Q: What does HSE06 give for MgCdSeS (Pca21)?
A: The calculated least direct gap is 2.79 eV.

Task: estimate the r²SCAN+rVV10 result for the (10-1) surface of MgPdIn3 (P21/c).
Answer: work function 4.03 eV

Q: What does r²SCAN, against HSE06's band edges give for a Mg-for-Bi substitution in Bi<sub>2</sub>La<sub>4</sub>O<sub>9</sub> (P1, triclinic)?
A: The defect's acceptor level, above the valence-band top is 0.90 eV and the defect's deepest level, from the nearer band edge is 0.90 eV.

Task: estimate the PBEsol result for CrGe2 (P6222).
Answer: calculated least direct gap 0.25 eV

Q: What does r²SCAN+rVV10 give for BeCd<sub>4</sub>Te<sub>5</sub> (I-4, tetragonal)?
A: The density is 5.75 g/cm³, the energy above competing phases is 11 meV/atom and the cohesive energy is 2.67 eV/atom.

Q: What does r2SCAN give for a neutral vacancy on the Zr sublattice in MgO<sub>3</sub>Zr (R-3, rhombohedral) (under zirconium-rich conditions)?
A: The formation energy is 14.73 eV.

Q: What does r2SCAN give for Tm3Pd8Sb4 (Fm-3m) (remark: 4f moments left out)?
A: The net magnetic moment is 0.00 μB/atom.

Q: What does r²SCAN+rVV10 give for ordered Ba<sub>1.5</sub>Sr<sub>0.5</sub>MgSi<sub>2</sub>O<sub>7</sub> (Cm, monoclinic)?
A: The formation energy is -3.27 eV/atom.

Task: estimate the r2SCAN result for a neutral vacancy on the Cr sublattice in CrFO<sub>4</sub>Y (C2/m, monoclinic).
Answer: change of the net moment by a vacancy 0.00 μB

Task: estimate the G₀W₀@r²SCAN result for ordered Ba<sub>0.5</sub>Sr<sub>0.5</sub>O (R-3m, rhombohedral).
Answer: calculated band gap by G0W0 4.60 eV

Q: What does r2SCAN give for gamma-O<sub>7</sub>Si<sub>2</sub>Y<sub>2</sub>?
A: The electron self-trapping energy is 0.07 eV and the depth of the self-trapped electron's level is 1.37 eV.

Task: estimate the r²SCAN+U result for Fe<sub>5</sub>Mo<sub>5</sub>NaO<sub>30</sub>Sr<sub>9</sub> (C2, monoclinic).
Answer: calculated band gap 0.16 eV

Task: estimate the r2SCAN result for NaTa2N3 (P-3m1).
Answer: formation energy -1.10 eV/atom

Task: estimate the r²SCAN+rVV10 result for PbSb<sub>2</sub>Te<sub>4</sub> (R-3m, rhombohedral).
Answer: energy of the cheapest swap of two unlike atoms 0.21 eV

Task: estimate the r2SCAN result for ReCd8Zn7Si16P32 (C2).
Answer: net magnetic moment 0.00 μB/atom

Q: What does r2SCAN give for the CuPt<sub>7</sub>Rh<sub>16</sub>(1 0 0) surface (Cm, monoclinic)?
A: The surface energy is 2.48 J/m2.

Q: What does r2SCAN give for the Hf<sub>5</sub>Sb<sub>3</sub>(11-22) surface (P6<sub>3</sub>/mcm, hexagonal)?
A: The surface energy is 1.15 J/m2.

Task: estimate the RPBE result for the Ir<sub>2</sub>NbTi(1 0 2) surface (P4/mmm, tetragonal) (slab: large).
Answer: adsorption energy of O by RPBE -1.81 eV

Task: estimate the r²SCAN+rVV10 result for ordered W<sub>0.25</sub>Mo<sub>0.75</sub>Se<sub>2</sub> (P-6m2, hexagonal).
Answer: density 7.39 g/cm³, energy above competing phases 0 meV/atom and cohesive energy 4.72 eV/atom

Task: estimate the r2SCAN result for LaMn<sub>2</sub>Si<sub>2</sub> (I4/mmm, tetragonal).
Answer: shear modulus 68 GPa and Young's modulus 161 GPa

Task: estimate the r2SCAN result for GaMnSi (I4mm, tetragonal).
Answer: volume 12.1 Å³/atom

Task: estimate the r2SCAN result for Zr8NbSi7O32 (I-4).
Answer: net magnetic moment 0.00 μB/atom

Q: What does r2SCAN give for the Ca<sub>3</sub>InP<sub>3</sub>(0 0 1) surface (Pnma, orthorhombic)?
A: The surface energy is 0.68 J/m2.

Q: What does r²SCAN+rVV10 give for C2N2S (Cmce) (remark: no self-trapped carrier was found)?
A: The hole self-trapping energy is 0.00 eV.

Task: estimate the HSE06 result for Al<sub>2</sub>O<sub>6</sub>Sr<sub>3</sub> (R3, rhombohedral).
Answer: calculated least direct gap 5.15 eV and calculated band gap with spin-orbit coupling 5.07 eV
Experimentally, Al2O6Sr3 (Pa-3) has a band gap of 6.3 eV.

Q: What does r2SCAN give for the BiCuPtS<sub>2</sub>(1 3 0) surface (Cmc2<sub>1</sub>, orthorhombic)?
A: The surface energy is 0.43 J/m2.

Q: What does r2SCAN give for the Ag<sub>2</sub>Pd<sub>6</sub>S(1 1 1) surface (Fm-3m, cubic)?
A: The surface energy is 1.22 J/m2.

Q: What does r2SCAN give for Mn3CrSe6 (R-3)?
A: The volume is 21.1 Å³/atom.

Q: What does r2SCAN give for the (301) surface of CoPt8 (I4/mmm) (remark: on (301), with the saddle 0.78 eV below the gas)?
A: The barrier to splitting gaseous H2S in r2SCAN is 0.00 eV.

Q: What does r²SCAN+rVV10 give for the Fe<sub>5</sub>Ge(01-12) surface (P-3m1, trigonal)?
A: The surface energy is 2.37 J/m2.

Q: What does the study of doping limits (r²SCAN, against HSE06's band edges) give for CaAgPO4 (Cmcm)?
A: The n-type doping limit below the conduction-band bottom is 2.18 eV and the p-type doping limit above the valence-band top is 0.55 eV.

Q: What does HSE06 with spin-orbit coupling where it matters, at 300 K give for SrAg2SiS4 (I222)?
A: The density-of-states mass of the holes in HSE06 is 0.43 mₑ.